Computed values

tetragonal SrCdAgSn2 in I-4m2; HSE06; calculated bandgap 0.00 eV